{"formula": "Sn5RhU", "sg": "P4/mmm", "xc": "HSE06", "N(E) within ~0.2 eV of E_F [states/eV per atom]": 0.520, "spin polarization P close to the Fermi level [%]": 19.91, "maximum spin magnetic moment on a single atom [Bohr magnetons]": 2.313}